DFT results

wurtzite Al$_{0.75}$Y$_{0.25}$N(0001) film sandwiched between two Ni(111) electrodes under short-circuit boundary conditions, 8 cation planes thick, zigzag-chain ordering of the rarer cation, fcc Ni adapted to the film's in-plane lattice, abrupt single-domain, at the interface that P is pointing toward
functional: r2SCAN+rVV10
remark: not checked against measurements
number of contacts from film N to electrode Ni, normalized by interface area: 2.7 per nm²
minimum N(film)–Ni(electrode) interatomic distance d$_{min}$: 2.15 Å
average N–Ni contact length (N in the film, Ni in the electrode): 2.15 Å
number of contacts from film Al to electrode Ni, normalized by interface area: 18.8 per nm²
minimum Al(film)–Ni(electrode) interatomic distance d$_{min}$: 2.40 Å
average Al–Ni contact length (Al in the film, Ni in the electrode): 2.60 Å